{"formula": "K₂HOCl", "sg": "P2₁/m, monoclinic", "case": "+2% strain along [001], no Poisson relaxation", "xc": "HSE", "calculated band gap [eV]": 5.44}
{"formula": "CsSnH₂Br", "sg": "Cm, monoclinic", "xc": "HSE", "formation energy [eV/atom]": -0.51}